{"compound": "L10 VIr", "space_group": "P4/mmm", "method": "optB88-vdW", "remark": "without LO-TO splitting", "highest-frequency Γ mode without LO–TO splitting [cm^-1]": 235}
{"compound": "B2NP", "space_group": "R3m", "system": "-0.75% biaxial strain in the (0001) plane", "method": "r²SCAN", "εzz (z normal to the (0001) plane) [%]": 0.175}
{"compound": "tetragonal CdNaRbS2", "space_group": "I-4m2", "method": "EV93", "⟨ε∞⟩": 4.017, "zero-frequency electronic refractive index (directional average)": 2.004}
{"compound": "orthorhombic Pb2Ge3SeTe4", "space_group": "Imm2", "method": "HSE06", "calculated band gap [eV]": 0.74}
{"compound": "cubic PdZrSrBaO6", "space_group": "F-43m", "method": "HSE06", "incompressibility [GPa]": 174}
{"compound": "tetragonal V3Ta3N4", "space_group": "P4mm", "method": "r²SCAN", "resistivity ρ at 300 K [uOhm cm]": 28.0}
{"compound": "SrNa2SiTe4", "space_group": "I222", "system": "on the lattice of SrAg2SiTe4", "method": "r²SCAN", "remark": "without LO-TO splitting", "highest-frequency Γ mode without LO–TO splitting [cm^-1]": 370}
{"compound": "Zr4GaC2S", "space_group": "P-6m2", "method": "PBEsol", "density of states within about 0.2 eV of the Fermi energy [states/eV per atom]": 0.279, "Voigt–Reuss–Hill shear modulus [GPa]": 109.7, "VRH-averaged elastic modulus E [GPa]": 265.9, "C11 [GPa]": 301.2, "C12 [GPa]": 77.29, "C13 [GPa]": 89.57}